Simulation summary

When an extra Ti atom in amorphous SiOₓ with x = 1.5 (charge 0, mean over cells' lowest sites) is calculated with r2SCAN (remark: this method missed its lab check; the glass is a bond-switching model), the minimum interatomic distance to Ti is 1.86 Å. When amorphous Si<sub>3</sub>N<sub>4</sub> with one added Ti atom (net charge 0, mean of per-cell minimum-energy sites) is calculated with r2SCAN (remark: this method missed its lab check; a learned potential made the glass; the guest binds to a flaw of the glass in some cells), the minimum interatomic distance to Ti is 1.96 Å. When an extra Ti atom in amorphous Al2O3 (charge +2, mean over cells' lowest sites) is calculated with r2SCAN (remark: this method missed its lab check; a learned potential made the glass), the minimum interatomic distance to Ti is 2.09 Å.